Cu2HgSiS2Se2 in No. 42, In_{Si}, substituted fraction x = 1/4 | DFT-LDA (remark: doubtful: it includes the strain energy of another functional's geometry) | substitution energy 0.56 eV
NbVO5 in No. 62, Zr_{V}, substituted fraction x = 1/4 | GGA-PBEsol | substitution energy 0.62 eV
Ti4Pd in I4/mmm, W substituting for Ti (next to 1 Pd and 13 Ti), 1 in 20 | PET-OMat-S (machine-learned potential) | substitution energy -0.15 eV
Cr3C2 in Cmcm, W substituting for Cr (site 1 of 2), 1 in 18 | vdW-DF-cx (remark: doubtful: it includes the strain energy of another functional's geometry) | substitution energy 0.88 eV